Computed values

non-crystalline In-Ga oxide of metal composition In:Ga = 3:1, In atom (bonded to 6 O; 3.61 Å from the defect) at an O vacancy (charge 0; the missing O was bonded to 2 In and 1 Ga; nearest metals Ga at 1.6 Å, In at 2.2 Å, In at 2.6 Å, Ga at 3.0 Å and In at 3.6 Å) by HSE06 on r2SCAN geometries (remark: such values missed their lab check, which had only other elements; a learned potential made the glass) -> quadrupole coupling C_Q of ¹¹⁵In -107 MHz
amorphous In-Ga-Zn oxide (In:Ga:Zn = 5:1:6), In atom (bonded to 6 O; to 5 O without the defect; 3.36 Å from the defect) at interstitial H (charge -1; as H on metal; nearest metals Zn at 1.6 Å, In at 2.0 Å, Zn at 3.0 Å, Ga at 3.1 Å and Zn at 3.2 Å) by r2SCAN (remark: such values missed their lab check, which had only other elements; a learned potential made the glass; usually not the lowest form at this charge) -> quadrupole coupling C_Q of ¹¹⁵In 143 MHz, field-gradient asymmetry η 0.64
amorphous phase of In-Ga-Zn-O with 4:1:1 cation stoichiometry, In atom (neighbours O at 2.10, 2.15, 2.25, 2.28 and 2.29 Å; H at 2.09 Å; nearest metal Zn at 3.14 Å; 2.09 Å from the defect) at an O vacancy holding two H (charge 0; as two H on metals; the missing O was bonded to 3 In and 1 Ga; nearest metals In at 2.2 Å, In at 2.2 Å, In at 2.2 Å, Ga at 2.3 Å and In at 3.1 Å) by HSE06 on r2SCAN geometries (remark: such values missed their lab check, which had only other elements; a learned potential made the glass) -> quadrupole coupling C_Q of ¹¹⁵In 211 MHz, field-gradient asymmetry η 0.63
amorphous InGaZnO₄ (a-InGaZnO₄), In atom (bonded to 5 O; 3.88 Å from the defect) at interstitial H (charge -1; as H on metal; nearest metals Ga at 1.6 Å, Zn at 1.8 Å, Zn at 2.9 Å, Ga at 3.1 Å and Zn at 3.5 Å) by HSE06 on r2SCAN geometries (remark: such values missed their lab check, which had only other elements; a learned potential made the glass; usually not the lowest form at this charge; includes a lasting rearrangement of the glass) -> quadrupole coupling C_Q of ¹¹⁵In 263 MHz
amorphous phase of In-Ga-Zn-O with 2:1:1 cation stoichiometry, In atom (bonded to 6 O at 2.10 to 2.29 Å), quenched structure 6, no defects by LAK on r2SCAN geometries (remark: such values missed their lab check, which had only other elements; a learned potential made the glass) -> quadrupole coupling C_Q of ¹¹⁵In 129 MHz
amorphous phase of In-Ga-Zn-O with 1:2:1 cation stoichiometry, In atom (bonded to 6 O; 3.52 Å from the defect) at an O vacancy holding one H (charge -1; as H on metal; the missing O was bonded to 1 In, 1 Ga and 1 Zn; nearest metals In at 2.0 Å, Zn at 2.1 Å, Ga at 2.6 Å, Ga at 3.2 Å and Zn at 3.5 Å) by r2SCAN (remark: such values missed their lab check, which had only other elements; a learned potential made the glass; metals trap two of the electrons, and in HSE06 such forms are almost never as stable as charge +1; includes a lasting rearrangement of the glass; the sign means little, as η is near 1) -> quadrupole coupling C_Q of ¹¹⁵In -141 MHz, field-gradient asymmetry η 0.95
amorphous phase of In-Ga-Zn-O with 3:2:1 cation stoichiometry, In atom (bonded to 5 O at 2.06 to 2.20 Å), quenched structure 1, no defects by LAK on r2SCAN geometries (remark: such values missed their lab check, which had only other elements; a learned potential made the glass; the sign means little, as η is near 1) -> quadrupole coupling C_Q of ¹¹⁵In 105 MHz
amorphous phase of In-Ga-Zn-O with 5:1:3 cation stoichiometry, In atom (bonded to 5 O at 2.03 to 2.25 Å), quenched structure 4, no defects by LAK on r2SCAN geometries (remark: such values missed their lab check, which had only other elements; a learned potential made the glass) -> quadrupole coupling C_Q of ¹¹⁵In -302 MHz
amorphous phase of In-Ga-Zn-O with 10:1:1 cation stoichiometry, In atom (bonded to 5 O; 2.63 Å from the defect) at an O vacancy holding one H (charge -1; as H on metal; the missing O was bonded to 4 In; nearest metals In at 2.2 Å, In at 2.4 Å, In at 2.5 Å, In at 2.6 Å and In at 2.6 Å) by LAK on r2SCAN geometries (remark: such values missed their lab check, which had only other elements; a learned potential made the glass; it may ionize in a larger cell; metals trap two of the electrons, and in HSE06 such forms are almost never as stable as charge +1) -> quadrupole coupling C_Q of ¹¹⁵In -366 MHz
amorphous phase of In-Ga-Zn-O with 2:1:2 cation stoichiometry, In atom (bonded to 6 O; 2.91 Å from the defect) at interstitial H (charge -1; as a hydroxyl; nearest metals Ga at 2.3 Å, In at 2.4 Å, Zn at 2.7 Å, In at 2.7 Å and Zn at 2.8 Å) by LAK on r2SCAN geometries (remark: such values missed their lab check, which had only other elements; a learned potential made the glass; it may ionize in a larger cell; metals trap two of the electrons, and in HSE06 such forms are almost never as stable as charge +1) -> quadrupole coupling C_Q of ¹¹⁵In 116 MHz
non-crystalline In-Zn oxide of metal composition In:Zn = 1:3, In atom (bonded to 6 O; 3.95 Å from the defect) at an O vacancy (charge 0; the missing O was bonded to 2 In and 2 Zn; nearest metals Zn at 1.6 Å, Zn at 1.8 Å, In at 1.9 Å, In at 2.8 Å and Zn at 2.9 Å) by r2SCAN (remark: such values missed their lab check, which had only other elements; a learned potential made the glass; the sign means little, as η is near 1) -> quadrupole coupling C_Q of ¹¹⁵In 162 MHz, field-gradient asymmetry η 0.93
amorphous In₂O₃ (a-In₂O₃), In atom (bonded to 6 O at 2.07 to 2.30 Å), quenched structure 3, no defects by r2SCAN with semicore states (remark: such values missed their lab check, which had only other elements; a learned potential made the glass) -> quadrupole coupling C_Q of ¹¹⁵In -139 MHz
amorphous In-Zn oxide (In:Zn = 2:1), In atom (bonded to 5 O; to 6 O without the defect; 3.96 Å from the defect) at interstitial H (charge -1; as a hydroxyl; nearest metals Zn at 2.5 Å, Zn at 2.6 Å, In at 2.6 Å, In at 2.6 Å and In at 2.8 Å) by HSE06 on r2SCAN geometries (remark: such values missed their lab check, which had only other elements; a learned potential made the glass; it may ionize in a larger cell; metals trap two of the electrons, and in HSE06 such forms are almost never as stable as charge +1; includes a lasting rearrangement of the glass) -> quadrupole coupling C_Q of ¹¹⁵In 70 MHz
amorphous phase of In-Ga-Zn-O with 2:2:1 cation stoichiometry, In atom (bonded to 6 O; to 5 O without the defect; 3.72 Å from the defect) at interstitial H (charge -1; as H on metal; nearest metals Ga at 1.6 Å, In at 2.7 Å, Zn at 2.8 Å, In at 3.1 Å and Ga at 3.5 Å) by HSE06 on r2SCAN geometries (remark: such values missed their lab check, which had only other elements; a learned potential made the glass; usually not the lowest form at this charge; includes a lasting rearrangement of the glass; the sign means little, as η is near 1) -> quadrupole coupling C_Q of ¹¹⁵In -168 MHz
non-crystalline In-Ga oxide of metal composition In:Ga = 1:1, In atom (bonded to 5 O; 3.20 Å from the defect) at interstitial H (charge -1; as H on metal; nearest metals Ga at 1.6 Å, Ga at 2.0 Å, Ga at 2.8 Å, In at 3.2 Å and In at 3.2 Å) by LAK on r2SCAN geometries (remark: such values missed their lab check, which had only other elements; a learned potential made the glass; usually not the lowest form at this charge) -> quadrupole coupling C_Q of ¹¹⁵In -252 MHz
amorphous phase of In-Ga-Zn-O with 3:1:2 cation stoichiometry, In atom (bonded to 5 O; 3.00 Å from the defect) at interstitial H (charge -1; as a hydroxyl; nearest metals Zn at 2.3 Å, In at 2.4 Å, In at 2.7 Å, In at 2.8 Å and In at 3.0 Å) by LAK on r2SCAN geometries (remark: such values missed their lab check, which had only other elements; a learned potential made the glass; metals trap two of the electrons, and in HSE06 such forms are almost never as stable as charge +1; includes a lasting rearrangement of the glass; the sign means little, as η is near 1) -> quadrupole coupling C_Q of ¹¹⁵In 222 MHz
amorphous phase of In-Ga-Zn-O with 2:1:3 cation stoichiometry, In atom (bonded to 5 O; 2.99 Å from the defect) at an O vacancy (charge +2; the missing O was bonded to 2 In and 2 Zn; nearest metals Zn at 2.5 Å, Zn at 2.5 Å, In at 2.5 Å, In at 3.0 Å and Zn at 3.1 Å) by HSE06 on r2SCAN geometries (remark: such values missed their lab check, which had only other elements; a learned potential made the glass) -> quadrupole coupling C_Q of ¹¹⁵In 333 MHz
amorphous phase of In-Ga-Zn-O with 1:1:2 cation stoichiometry, In atom (bonded to 6 O; 3.75 Å from the defect) at an O vacancy (charge 0; the missing O was bonded to 1 In and 3 Zn; nearest metals In at 1.6 Å, Zn at 1.8 Å, Zn at 2.3 Å, Zn at 2.4 Å and Ga at 3.6 Å) by r2SCAN (remark: such values missed their lab check, which had only other elements; a learned potential made the glass; the sign means little, as η is near 1) -> quadrupole coupling C_Q of ¹¹⁵In -301 MHz, field-gradient asymmetry η 0.93
non-crystalline In-Zn oxide of metal composition In:Zn = 1:2, In atom (bonded to 6 O at 2.12 to 2.23 Å), quenched structure 2, no defects by LAK on r2SCAN geometries (remark: such values missed their lab check, which had only other elements; a learned potential made the glass; the sign means little, as η is near 1) -> quadrupole coupling C_Q of ¹¹⁵In 118 MHz
non-crystalline In-Zn oxide of metal composition In:Zn = 1:5, In atom (bonded to 5 O; 3.21 Å from the defect) at interstitial H (charge -1; as a hydroxyl; nearest metals Zn at 2.3 Å, Zn at 2.3 Å, Zn at 2.6 Å, Zn at 2.7 Å and Zn at 2.9 Å) by LAK on r2SCAN geometries (remark: such values missed their lab check, which had only other elements; a learned potential made the glass; it may ionize in a larger cell; metals trap two of the electrons, and in HSE06 such forms are almost never as stable as charge +1; the sign means little, as η is near 1) -> quadrupole coupling C_Q of ¹¹⁵In -125 MHz
non-crystalline In-Zn oxide of metal composition In:Zn = 5:1, In atom (bonded to 5 O; 3.15 Å from the defect) at an O vacancy holding one H (charge -1; as H on metal; the missing O was bonded to 3 In; nearest metals In at 1.9 Å, In at 2.0 Å, In at 2.4 Å, In at 2.7 Å and Zn at 4.0 Å) by HSE06 on r2SCAN geometries (remark: such values missed their lab check, which had only other elements; a learned potential made the glass; the structure isn't a minimum in HSE06; it may ionize in a larger cell; metals trap two of the electrons, and in HSE06 such forms are almost never as stable as charge +1) -> quadrupole coupling C_Q of ¹¹⁵In 334 MHz
amorphous In-Ga-Zn oxide (In:Ga:Zn = 1:3:2), In atom (bonded to 6 O; 2.68 Å from the defect) at interstitial H (charge +1; as a hydroxyl; nearest metals Zn at 2.5 Å, In at 2.7 Å, Zn at 2.8 Å, Ga at 3.0 Å and Zn at 3.0 Å) by r2SCAN (remark: such values missed their lab check, which had only other elements; a learned potential made the glass) -> quadrupole coupling C_Q of ¹¹⁵In 304 MHz, field-gradient asymmetry η 0.32